With DFT-r2SCAN, we obtain for HInLi2O8P2 (space group P2_1, #4) a formation energy from the elements of -2.3 eV/atom. Calculations on B2BaO6Zr (space group R-3c, #167) with DFT-HSE06 yield a formation energy from the elements of -3.1 eV/atom. Calculations on AlMn2V (space group Fm-3m, #225) with DFT-r2SCAN yield a formation energy from the elements of -0.4 eV/atom. With DFT-r2SCAN, we obtain for BaAlSi5O2N7 (space group P1) a formation energy from the elements of -1.8 eV/atom. Calculations on CrO4Pr (space group I4_1/amd, #141) with DFT-r2SCAN yield a formation energy from the elements of -2.8 eV/atom. With r2SCAN+rVV10, we obtain for HfSbTe (space group Immm, #71) a formation energy from the elements of -0.8 eV/atom. Calculations on Cd4Cu2O14Sr9 (space group C2/m, #12) with DFT-HSE06 yield a formation energy from the elements of -2.0 eV/atom. With r2SCAN+rVV10, we obtain for Ag2O2Pd (space group Immm, #71) a formation energy from the elements of -0.3 eV/atom. Calculations on MnTaOF5·4H2O (space group P2_1, #4) with r2SCAN+U+rVV10 yield a formation energy from the elements of -2.0 eV/atom. Calculations on chalcopyrite CdSb2Sn with r2SCAN+rVV10 yield a formation energy from the elements of -0.1 eV/atom. Calculations on F5K2Sb (space group Cmcm, #63) with DFT-r2SCAN yield a formation energy from the elements of -2.8 eV/atom. Calculations on B19 AuCd (space group Pmma) with DFT-r2SCAN yield a formation energy from the elements of -0.2 eV/atom. Measurements on AuCd (phase not stated) find a formation enthalpy of -9.28 kcal/mol (298.15 K). Calculations on B2Fe5 (space group Cmmm, #65) with DFT-r2SCAN yield a formation energy from the elements of -0.2 eV/atom. With DFT-r2SCAN, we obtain for C4CoSc3 (space group Immm, #71) a formation energy from the elements of -0.5 eV/atom. With r2SCAN+rVV10, we obtain for ordered Hg0.5Zn0.5Se (space group R3m, #160) a formation energy from the elements of -0.5 eV/atom. With DFT-HSE06, we obtain for wurtz-stannite Cu2MgS4Si a formation energy from the elements of -0.9 eV/atom. Calculations on La4MgMo2O12 (space group P-1, #2) with r2SCAN+U yield a formation energy from the elements of -3.1 eV/atom. With optB86b-vdW, we obtain for SeTe (space group P3_121, #152) a formation energy from the elements of 0.0 eV/atom. Calculations on OZn2Zr4 (space group Pbam, #55) with DFT-r2SCAN yield a formation energy from the elements of -0.8 eV/atom. With DFT-r2SCAN, we obtain for CsCu3O2 (space group P-3m1, #164) a formation energy from the elements of -0.8 eV/atom. Calculations on Co6SbSc12 (space group Im-3, #204) with DFT-r2SCAN yield a formation energy from the elements of -0.3 eV/atom. Calculations on B2La3N3Ni2 (space group I4/mmm, #139) with DFT-r2SCAN yield a formation energy from the elements of -1.1 eV/atom. Calculations on GaNiY (space group Pnma, #62) with DFT-r2SCAN yield a formation energy from the elements of -0.7 eV/atom. Calculations on antiperovskite NNd3Sn (space group Pm-3m, #221) with DFT-r2SCAN yield a formation energy from the elements of -1.1 eV/atom.